First-principles data

NbFePb₂O₆ (Amm2), neutral lead monovacancy (VPb), 30-atom cell, μ_i = μ_i(pure element) | r2SCAN (remark: not the ground state; doubtful: it includes the strain energy of another functional's geometry) | E_form 2.79 eV
Ir (C2/m), neutral nitrogen interstitial defect (Nᵢ), 27-atom cell, μ_i = μ_i(pure element) | r2SCAN (remark: doubtful) | E_form 3.20 eV
In2AlP3 (C2221), neutral P-on-Al antisite, 24-atom cell, from the pure elements | HSE06 (remark: doubtful: it includes the strain energy of another functional's geometry) | E_form 3.74 eV
Al₃Cu₃Pt₄ (P3m1), neutral platinum monovacancy (VPt) (next to 4 Al and 4 Cu), 30-atom cell, μ_i = μ_i(pure element) | HSE06 (remark: doubtful: it includes the strain energy of another functional's geometry) | E_form 1.78 eV
Al₃Pd (Pnma), neutral palladium monovacancy (VPd), Pd-rich limit, 32-atom supercell | r2SCAN+SOC (remark: doubtful: it includes the strain energy of another functional's geometry) | E_form 2.75 eV
BiSO (I4/mmm), neutral oxygen monovacancy (VO), 30-atom cell, μ_i = μ_i(pure element) | LDA (remark: doubtful: it includes the strain energy of another functional's geometry) | E_form 3.73 eV
NbS₂F₂ (P1̄), neutral niobium monovacancy (VNb), 30-atom cell, μ_i = μ_i(pure element) | r2SCAN+rVV10 | E_form 6.09 eV
Mo₆WNb (P4/mmm), neutral niobium monovacancy (VNb), 32-atom cell, μ_i = μ_i(pure element) | r2SCAN | E_form 3.94 eV
SnAg₂Te₃ (Cc), neutral silver monovacancy (VAg) (site 1 of 2), 36-atom cell, μ_i = μ_i(pure element) | PET-OMAD-S (machine-learned potential) | E_form 0.37 eV
CaLiSb (Pnma), neutral calcium self-interstitial (Caᵢ), 24-atom cell, μ_i = μ_i(pure element) | r2SCAN (remark: doubtful) | E_form 3.36 eV
CuY₃O (Cmcm), neutral copper monovacancy (VCu), 30-atom cell, μ_i = μ_i(pure element) | MACE-MPA-0 (machine-learned potential) | E_form 1.11 eV
Ga₃In₅Se₄S₄ (P3m1), neutral gallium monovacancy (VGa) (site 2 of 3), 48-atom cell, μ_i = μ_i(pure element) | MACE-MPA-0+D3(BJ) (machine-learned potential) | E_form 2.85 eV
Al₂SrTe₄ (Cccm), neutral tellurium monovacancy (VTe) (site 2 of 2), 28-atom cell, μ_i = μ_i(pure element) | MACE-MPA-0 (machine-learned potential) | E_form 2.85 eV
Cu₆Pt (R3̄m), neutral platinum on the copper site (PtCu) (site 2 of 3), Cu-rich limit, 28-atom supercell | PBEsol | E_form 0.30 eV
MgCaBaTe₃ (Cmcm), neutral calcium on the magnesium site (CaMg), 36-atom cell, μ_i = μ_i(pure element) | HSE06 | E_form -0.56 eV
NbZr₃Si₄C₈ (Pm), neutral silicon monovacancy (VSi) (site 4 of 4), 32-atom cell, μ_i = μ_i(pure element) | PBEsol | E_form 3.61 eV
AlGa₅InSb₇ (Cm), neutral aluminum self-interstitial (Alᵢ), 42-atom cell, μ_i = μ_i(pure element) | BEEF-vdW (remark: doubtful: it includes the strain energy of another functional's geometry) | E_form 1.70 eV
Sc₃SiSe₂ (C2/c), neutral scandium monovacancy (VSc) (site 1 of 2), 36-atom cell, μ_i = μ_i(pure element) | r2SCAN (remark: doubtful) | E_form 2.94 eV
Ca5Mg (P-6m2), neutral Mg-on-Ca antisite (site 2 of 3), 24-atom cell, Mg-rich | r2SCAN | E_form -0.09 eV
FeTiBa₂O₆ (Fm3̄m), neutral titanium monovacancy (VTi), 40-atom cell, μ_i = μ_i(pure element) | r2SCAN (remark: doubtful) | E_form 11.31 eV
Sn₂Pt₄YCa (P6̄m2), neutral platinum monovacancy (VPt) (next to 1 Ca, 4 Pt, 3 Sn and 3 Y), 32-atom cell, μ_i = μ_i(pure element) | PBEsol | E_form 1.53 eV
BiRbFr₂F₆ (Fm3̄m), neutral rubidium on the francium site (RbFr), 40-atom cell, μ_i = μ_i(pure element) | HSE06 (remark: doubtful: it includes the strain energy of another functional's geometry) | E_form 0.10 eV
Sn₂ZnBeAs₄ (I4̄2m), neutral zinc monovacancy (VZn), 32-atom cell, μ_i = μ_i(pure element) | AM05 (remark: doubtful: it includes the strain energy of another functional's geometry) | E_form 2.37 eV
Ga5Al3N4P4 (R3m), neutral P vacancy (next to 1 Al and 3 Ga), 48-atom cell, from the pure elements | TM (remark: doubtful: it includes the strain energy of another functional's geometry) | E_form 1.48 eV
LaCsTe₂ (P6₃/mmc), neutral tellurium self-interstitial (Teᵢ), 32-atom cell, μ_i = μ_i(pure element) | HSE06 (remark: doubtful: it includes the strain energy of another functional's geometry) | E_form 1.09 eV
MnSr₂S₂F₂ (P4̄m2), neutral manganese on the strontium site (MnSr), 28-atom cell, μ_i = μ_i(pure element) | PBEsol | E_form 5.25 eV
InGd₃O₆ (Cmc2₁), neutral gadolinium self-interstitial (Gdᵢ), 40-atom cell, μ_i = μ_i(pure element) | r2SCAN (remark: doubtful: it includes the strain energy of another functional's geometry) | E_form 2.99 eV
Mo2STe3 (P3m1), neutral O interstitial, 36-atom cell, from the pure elements | r2SCAN+rVV10 | E_form 1.06 eV
Ti6C2NO3 (C2/m), neutral C vacancy, 36-atom cell, from the pure elements | MACE-MPA-0 (machine-learned potential) | E_form 2.55 eV
Zr5Ti5Ge6 (Amm2), neutral Zr vacancy (next to 5 Ge, 5 Ti and 5 Zr), 32-atom cell, from the pure elements | r2SCAN | E_form 3.48 eV
Zn₇MgSeTe₇ (Cm), neutral tellurium self-interstitial (Teᵢ), 32-atom cell, μ_i = μ_i(pure element) | HSE06 (remark: doubtful: it includes the strain energy of another functional's geometry) | E_form 2.67 eV
CoFeP₄ (P2/m), neutral phosphorus monovacancy (VP) (next to 1 Co, 2 Fe and 1 P), 24-atom cell, μ_i = μ_i(pure element) | r2SCAN (remark: doubtful: it includes the strain energy of another functional's geometry) | E_form 2.94 eV